Simulation summary

When RbSnSe2S in P-1 is calculated with r2SCAN+rVV10, the mean Bader basin volume (Rb) is 29.2 Å³, the mean Bader basin volume (Sn) is 17.9 Å³, the mean Bader basin volume (Se) is 35.5 Å³ and the mean Bader basin volume (S) is 32.2 Å³. We ran DFT (r2SCAN) on La2Ni7 in P63/mmc and found that its colour CIELAB (L*) is 81, its colour CIELAB (a*) is 0.00, its colour CIELAB (b*) is 4 and its colour CIELAB (C*) is 4. When orthorhombic SrScCmO$_4$ in #36 is calculated with DFT (r2SCAN), the hole mass (along a) is 6.1 m_e and the hole mass (along c) is 11 m_e. We ran DFT (r2SCAN) on Mn2Au8Zn in C2/m and found that its mean Bader charge (Mn) is 1.03 e, its mean Bader charge (Au) is -0.34 e and its mean Bader charge (Zn) is 0.69 e. When tetragonal CuSc$_5$Se$_4$ in #87 is calculated with DFT (r2SCAN), the absorption of a small sphere in water (400 to 700 nm) is 25 μm²/μm³ and the absorption of a small sphere in water (700 to 1350 nm) is 9.1 μm²/μm³. We ran DFT (r2SCAN) on monoclinic V$_{32}$N$_3$ in #10 and found that its mean Bader basin volume (V) is 12.9 Å³ and its mean Bader basin volume (N) is 9.6 Å³. When cubic NpBe$_{13}$ in #226 is calculated with DFT (r2SCAN), the mean Bader charge (Np) is 1.24 e and the mean Bader charge (Be) is -0.10 e. We ran DFT (r2SCAN) on orthorhombic BaIrIn$_2$ in #63 and found that its interband ε2 (0.5 eV) is 36, its interband ε2 (0.75 eV) is 35, its interband ε2 (1 eV) is 35, its interband ε2 (1.25 eV) is 23, its interband ε2 (1.5 eV) is 21 and its interband ε2 (2 eV) is 14. When tetragonal Au$_8$Zn$_5$Ga in #82 is calculated with DFT (r2SCAN), the absorption of a small sphere in water (400 to 700 nm) is 12 μm²/μm³ and the absorption of a small sphere in water (700 to 1350 nm) is 1.3 μm²/μm³. When trigonal RbCaYBr$_6$ in #163 is calculated with hybrid DFT (HSE06), the theoretical band gap is 5.8 eV. When CuCrGeS4 in Imma is calculated with DFT (r2SCAN), the elastic constant (C11) is 164 GPa, the elastic constant (C12) is 45.2 GPa, the elastic constant (C13) is 69.2 GPa, the elastic constant (C22) is 173 GPa, the elastic constant (C23) is 72.9 GPa and the elastic constant (C33) is 147 GPa. When monoclinic ZrPd$_2$Au$_2$ in #12 is calculated with DFT (r2SCAN), the mean Bader charge (Zr) is 1.85 e, the mean Bader charge (Pd) is -0.38 e and the mean Bader charge (Au) is -0.55 e. We ran DFT (r2SCAN) on FePd4Cu3 in P4/mmm (remark: metallic, and in good metals electrons carry most of the heat) and found that its bulk over shear modulus is 3.38, its longitudinal sound speed is 4.85 km/s, its transverse sound speed is 2.23 km/s, its mean sound speed is 2.52 km/s, its Debye temperature is 316 K and its minimum lattice thermal conductivity is 0.92 W/(m K). When hexagonal Sc$_3$CoAl$_3$Sn$_2$ in #189 is calculated with DFT (r2SCAN), the permittivity at 633 nm (ε1) is 11 and the permittivity at 633 nm (ε2) is 20. We ran DFT (r2SCAN) on orthorhombic Ti$_4$GaC$_2$ in #63 and found that its mean interband ε2 from 800 to 2500 nm is 25. When cubic ScCoRuSn in #216 is calculated with DFT (r2SCAN) (remark: metallic, and in good metals electrons carry most of the heat), the bulk over shear modulus is 1.56, the longitudinal sound speed is 5.54 km/s, the transverse sound speed is 3.25 km/s, the mean sound speed is 3.61 km/s, the Debye temperature is 430 K and the minimum lattice thermal conductivity is 1.1 W/(m K).